{"compound": "monoclinic SrCa3Ge4", "space_group": "Cm", "system": "+2% uniaxial strain along [100], other dimensions held", "method": "PBEsol", "remark": "without LO-TO splitting", "highest optical phonon frequency at Γ [cm⁻¹]": 211}
{"compound": "orthorhombic Y2Au2Zn", "space_group": "Cmmm", "method": "HSE06", "remark": "without LO-TO splitting", "highest optical phonon frequency at Γ [cm⁻¹]": 178}
{"compound": "cubic Ca2PtPd", "space_group": "Fm-3m", "method": "r2SCAN", "remark": "without LO-TO splitting", "highest optical phonon frequency at Γ [cm⁻¹]": 224}
{"compound": "TiNbGa2As2", "space_group": "P4mm", "system": "on the lattice of TiNbSi2As2", "method": "HSE06", "remark": "without LO-TO splitting", "highest optical phonon frequency at Γ [cm⁻¹]": 315}
{"compound": "trigonal MgZn2O3", "space_group": "P3m1", "method": "PBEsol", "remark": "without LO-TO splitting", "highest optical phonon frequency at Γ [cm⁻¹]": 582}
{"compound": "Cs2ZnF5", "space_group": "P4/mmm", "system": "+1% biaxial strain in the (001) plane", "method": "HSE06", "remark": "without LO-TO splitting", "highest optical phonon frequency at Γ [cm⁻¹]": 464}
{"compound": "rhombohedral Hf2ZrSe6", "space_group": "R-3", "method": "rVV10", "remark": "without LO-TO splitting", "highest optical phonon frequency at Γ [cm⁻¹]": 217}
{"compound": "monoclinic LaAuSe2", "space_group": "C2/m", "system": "-1% biaxial strain in the (001) plane", "method": "PBEsol", "remark": "without LO-TO splitting", "highest optical phonon frequency at Γ [cm⁻¹]": 234}
{"compound": "MgVFe4", "space_group": "F-43m", "method": "PBEsol", "remark": "doubtful; without LO-TO splitting", "highest optical phonon frequency at Γ [cm⁻¹]": 409}
{"compound": "tetragonal MgNb2Ni3", "space_group": "P4/mmm", "system": "+1.6% biaxial strain in the (001) plane, other dimensions held", "method": "HSEsol", "remark": "without LO-TO splitting", "highest optical phonon frequency at Γ [cm⁻¹]": 272}
{"compound": "SrCdOSe", "space_group": "P63mc", "method": "MACE-MPA-0 (machine-learned potential)", "remark": "without LO-TO splitting", "highest optical phonon frequency at Γ [cm⁻¹]": 495}
{"compound": "orthorhombic TiNbN2", "space_group": "Pmma", "method": "PET-OMat-S (machine-learned potential)", "remark": "without LO-TO splitting", "highest optical phonon frequency at Γ [cm⁻¹]": 706}
{"compound": "CaPtAu2", "space_group": "P4/mmm", "method": "PBEsol", "remark": "without LO-TO splitting", "highest optical phonon frequency at Γ [cm⁻¹]": 250}
{"compound": "orthorhombic W2RuPt", "space_group": "Pmmm", "method": "MACE-MPA-0 (machine-learned potential)", "remark": "without LO-TO splitting", "highest optical phonon frequency at Γ [cm⁻¹]": 192}
{"compound": "cubic ZrPt4Sn", "space_group": "F-43m", "method": "r2SCAN", "remark": "without LO-TO splitting", "highest optical phonon frequency at Γ [cm⁻¹]": 264}
{"compound": "YNbO4", "space_group": "I41/amd", "method": "PBEsol", "remark": "without LO-TO splitting", "highest optical phonon frequency at Γ [cm⁻¹]": 898, "lab value": "YNbO4 (M fergusonite (monoclinic), C2/c): highest zone-centre phonon = 832 cm⁻¹ (Raman-active modes only, Raman spectroscopy)"}